DFT results

crystal, symmetry, case, method, remark, result
MgLa₂CoC (magnesium lanthanum cobalt carbide), No. 123, "B-on-C substitution (B_C), 1 of 6 replaced", DFT-LDA, -, ΔE_sub 0.45 eV
Hf₄ZnN₂S, No. 187, "neutral N interstitial (Nᵢ), pure-element reservoirs, 32-atom supercell", r²SCAN, -, formation energy E_f -1.02 eV
V3Co, Pm-3n, "Al substituting for V, 1 in 24", GGA-PBEsol, -, ΔE_sub -0.14 eV
intermetallic Rh₄Ni, No. 12, -, PBEsol+SOC, -, "near-Fermi-level density of states (DOS, window half-width ≈ 0.4 eV) 1.477 states/eV per atom; largest on-site spin moment 0.442 μ_B; magnitude of the largest atomic orbital magnetic moment 0.034 μ_B"
RbLiTe (rubidium lithium telluride), No. 129, -, GGA-PBEsol, -, V/N 31.3 Å³/atom
NiS2, Pnnm, "(100) surface, 9.0 Å film", HSE, -, "near-Fermi-level density of states (DOS, window half-width ≈ 0.2 eV) 0.582 states/eV per atom"
gamma-GaSe, R3m, "Te substituting for Se (site 2 of 2), 1 in 14", r²SCAN+rVV10, doubtful: it includes the strain energy of another functional's geometry, ΔE_sub 0.64 eV
CaYAu2Ga4, Amm2, "Zr substituting for Ca, 1 in 4", HSE, -, "near-Fermi-level density of states (DOS, window half-width ≈ 0.4 eV) 0.254 states/eV per atom"